{"formula": "V2O3F", "sg": "Cmcm", "xc": "r2SCAN+U", "u_rms(F) along a at 298 K [Å]": 0.102, "square root of the b-axis mean-square displacement of F at 298 K [Å]": 0.092, "rms displacement of F along c at 298 K [Å]": 0.078}
{"formula": "BeZnTe2", "sg": "Cm", "xc": "r2SCAN+rVV10", "u_rms(Te) along a at 298 K [Å]": 0.092, "square root of the b-axis mean-square displacement of Te at 298 K [Å]": 0.095, "rms displacement of Te along c at 298 K [Å]": 0.093}